We ran hybrid DFT (HSE06) on an O vacancy with added NH near the interface of SiO2 on Si(001) (model 2) (in the amorphous SiO2, 5.2 Å away from interface 1) (remark: one site in one model; not checked against measurements) and found that its E_pass with N2 and H2 molecules, E_F at midgap of Si, negative means exothermic is -3.31 eV and its passivation reaction energy (negative if exothermic) from NH3, releasing H2, Fermi level at mid-gap of Si is -2.20 eV.
When NH2-decorated Si dangling bond with three Si back-bonds near the Al2O3/Si(001) interface (0.9 Å deep in Si, interface 1, top Al2O3/Si(001) interface) is calculated with HISS (remark: one site in one model; the site was built around H, so may be tight; a lower structure may be missing; the passivant also bonds to other atoms; its depth differs with its charge; not checked against measurements), the E_pass with N2 and H2 molecules, E_F at midgap of Si, negative means exothermic is -2.45 eV and the ΔE_rxn for passivation (NH3 in, 1/2 H2 out, E_F at Si midgap, neg. = exothermic) is -1.22 eV.